scandium platinum phosphide ScPtP (space group Pnma, No. 62) | r²SCAN | incompressibility: 154 GPa
gadolinium indium oxide Gd5In3O (space group I4/mcm, No. 140) | r²SCAN | incompressibility: 59 GPa
iron ruthenium phosphide FeRuP4 (space group P2/m, No. 10) | r²SCAN | incompressibility: 192 GPa
Sc-Ni-Pt compound ScNiPt6 (space group P4/mmm, No. 123) | r²SCAN | incompressibility: 226 GPa
Co-Mn-Sn compound Co2MnSn (space group P4/mmm, No. 123) | r²SCAN | incompressibility: 151 GPa
iron palladium nitride Fe3PdN (space group Pm-3m, No. 221) | r²SCAN | incompressibility: 206 GPa
Mg3RhPd2 (space group P-3m1) | r²SCAN | incompressibility: 114 GPa
nickel lead sulfide Ni3Pb2S2 (space group R-3m, No. 166) | r²SCAN | incompressibility: 69 GPa